DFT results

Within HSE06 hybrid DFT, tetragonal AgCsI2 (P4/nmm) is found to have a volume of 44 Å³/atom.
rhombohedral Al2In3P3As2 (R3m) was studied in HSE06 hybrid DFT, where its volume equals 25 Å³/atom.